Pd2 Pr1 Si2 in I4/mmm, No. 139, (103) surface plane / r²SCAN / work function 3.88 eV
Al1 Co1 Mn1 in I4mm, No. 107, (110) surface plane / r²SCAN / work function 4.60 eV